Computed values

rev-vdW-DF2 gives the reaction Ni(acac)2* → Ni(acac)* + acac* on Al/Ni-terminated NiAl(110) precovered with 11.0 H per nm² (1.64 nm² cell, acac: acetylacetonate) (remark: the saddle has no imaginary mode on a rigid slab; DFT didn't follow the whole path; the saddle is mainly another motion than the bond's breaking) a Ni-O bond length in the transition state (breaking bond) of 1.99 angstrom, a net Bader charge on the adsorbate in the activated complex of -1.47 e and a zero-point energy correction to the forward activation energy of -0.04 eV.